Computed values

Calculations on Zr6Co16Si7 (space group Fm-3m) with r2SCAN meta-GGA yield a DOS at E$_F$ of 0.43 per eV per atom.
With r2SCAN meta-GGA, we obtain for VIr3 (space group Pmmn) a DOS at E$_F$ of 0.58 per eV per atom.